Computed values

compound	case	functional	remark	E_TS (vs. free gas + empty glass) [eV]
amorphous InGaZnO4	reaction Ga-O + H2O → Ga-OH + H-O of one molecule with one Ga-O bond, at one 1.84 Å bond picked as typical, with the attacked Ga bonded to 4 O, and the leaving O to 2 Ga and 1 Zn at angles of 115° and 122° to the bond	r²SCAN+rVV10	barely checked against measurements; a learned potential made the glass; other bonds change too; probably about 0.2 eV too low, to judge by coupled cluster on molecules; the search is unsure in glasses with a metal; the attacked bond doesn't fully break; a higher saddle may lie on the way	1.49